Within r2SCAN, ordered Mg0.5Hg0.5O [R-3m] is found to have a lattice constant a of 3.199 Å and a lattice constant c of 18.04 Å.
Ba2Pt6SiAs [R-3m] was studied in r2SCAN, where its lattice constant a equals 6.709 Å, its lattice constant c equals 16.38 Å, its density equals 12.08 g/cm³, its mean distance to the nearest neighbour equals 2.604 Å and its shortest distance between two atoms equals 2.435 Å.
Within HSE06, Bi substituting for Ga in α-Ga2O3 [R-3c] (1 in 16) is found to have a lattice constant a of 5.058 Å, a lattice constant c of 13.55 Å, a mean distance from the doped site to its 6 nearest neighbours of 2.281 Å and a change in volume per atom of 3.915 %.
Within r2SCAN, Se replacing S in Hg2ZnSTe2 [I-4m2] (1 out of 5) is found to have a lattice constant a of 4.398 Å, a lattice constant c of 18.67 Å, a mean distance from the doped site to its 4 nearest neighbours of 2.704 Å and a change in volume per atom of 0.821 %.
Within r2SCAN, Zr substituting for Ta (site 1 of 3) in Hf3Ta4NbC8 [P2/m] (1 in 8) is found to have a lattice constant a of 6.428 Å, a lattice constant b of 3.208 Å, a lattice constant c of 9.078 Å, a mean distance from the doped site to its 6 nearest neighbours of 2.286 Å and a change in volume per atom of 1.005 %.
1T-PtSe2 was studied in r²SCAN+D3(BJ), where its lattice constant a equals 3.726 Å and its lattice constant c equals 5.274 Å. In the lab, it shows a = 3.724, c = 5.062 Å (trigonal, C6).
CoAg3Zn4 [P4/mmm] was studied in r2SCAN, where its lattice constant a equals 2.863 Å, its lattice constant c equals 14.14 Å, its density equals 9.225 g/cm³, its mean distance to the nearest neighbour equals 2.651 Å and its shortest distance between two atoms equals 2.451 Å.
Within r2SCAN, Pb substituting for Hf in Hf6CN [P-31c] (1 in 24) is found to have a lattice constant a of 5.617 Å, a lattice constant c of 10.45 Å, a mean distance from the doped site to its 2 nearest neighbours of 2.651 Å and a change in volume per atom of 0.554 %.
Within r2SCAN, Zn replacing In (next to 3 S and 3 Se) in In4Se3S2 [C2/m] (1 out of 12) is found to have a lattice constant a of 13.35 Å, a lattice constant b of 3.938 Å, a lattice constant c of 9.785 Å, a mean distance from the doped site to its 6 nearest neighbours of 2.758 Å and a change in volume per atom of -1.589 %.
Zn replacing Hg (next to 1 S, 1 Se and 2 Te) in Hg4SSe2Te [P1] (1 out of 16) was studied in r2SCAN, where its lattice constant a equals 4.378 Å, its lattice constant b equals 7.557 Å, its lattice constant c equals 7.578 Å, its mean distance from the doped site to its 4 nearest neighbours equals 2.523 Å and its change in volume per atom equals -1.543 %.
Within r2SCAN, Ag replacing Pd in Pd2In3 [P-3m1] (1 out of 12) is found to have a lattice constant a of 4.562 Å, a lattice constant c of 5.583 Å, a mean distance from the doped site to its 11 nearest neighbours of 2.928 Å and a change in volume per atom of 0.779 %.
CrGa3 [P42/mnm] was studied in r2SCAN, where its lattice constant a equals 6.148 Å and its lattice constant c equals 7.066 Å.
Within r2SCAN, CdZnS2 [Pmm2] is found to have a lattice constant a of 3.960 Å, a lattice constant b of 12.10 Å and a lattice constant c of 5.587 Å.
Ga replacing Ge in IrGe2 [Fm-3m] (1 out of 16) was studied in r2SCAN, where its lattice constant a equals 5.917 Å, its mean distance from the doped site to its 4 nearest neighbours equals 2.589 Å and its change in volume per atom equals -0.065 %.
Ru replacing Si in beta-Sr2SiO4 (1 out of 4) was studied in r2SCAN, where its lattice constant a equals 5.718 Å, its lattice constant b equals 7.090 Å, its lattice constant c equals 11.20 Å, its mean distance from the doped site to its 4 nearest neighbours equals 1.887 Å and its change in volume per atom equals 2.298 %.
C replacing Ge (site 7 of 11) in ordered Sn0.125Ge0.6875Si0.1875 [Pm] (1 out of 22) was studied in r2SCAN, where its lattice constant a equals 6.982 Å, its lattice constant b equals 4.000 Å, its lattice constant c equals 13.28 Å, its mean distance from the doped site to its 4 nearest neighbours equals 2.140 Å and its change in volume per atom equals -3.701 %.
Within r²SCAN+rVV10, TiMo3Te8 [P-6m2] is found to have a lattice constant a of 3.589 Å and a lattice constant c of 28.18 Å.
Within PBEsol, U2CuAuSn2 [P-6m2] is found to have a lattice constant a of 4.917 Å and a lattice constant c of 5.775 Å.
Mo substituting for Sc in NiAs-type ScTe [P63/mmc] (1 in 24) was studied in r2SCAN, where its lattice constant a equals 4.136 Å, its lattice constant c equals 6.870 Å, its mean distance from the doped site to its 6 nearest neighbours equals 2.872 Å and its change in volume per atom equals -0.993 %.
NbMnRu2 [P4/mmm] was studied in PBEsol, where its lattice constant a equals 4.232 Å and its lattice constant c equals 3.181 Å.
H replacing O in α-PbO2-type SnO2 (1 out of 16) was studied in r2SCAN, where its lattice constant a equals 4.773 Å, its lattice constant b equals 5.791 Å, its lattice constant c equals 5.264 Å, its mean distance from the doped site to its 3 nearest neighbours equals 2.167 Å and its change in volume per atom equals 2.208 %.
Br replacing Te (site 2 of 2) in Cd5ZnS4Te2 [P3m1] (1 out of 8) was studied in r2SCAN, where its lattice constant a equals 4.252 Å, its lattice constant c equals 21.06 Å, its mean distance from the doped site to its 4 nearest neighbours equals 2.913 Å and its change in volume per atom equals 0.133 %.
Rh3In [I4/mmm] was studied in r2SCAN, where its lattice constant a equals 3.959 Å and its lattice constant c equals 7.690 Å.
In3GaAl2Sb6 [P2] was studied in r2SCAN, where its lattice constant a equals 6.347 Å, its lattice constant b equals 6.376 Å and its lattice constant c equals 10.03 Å.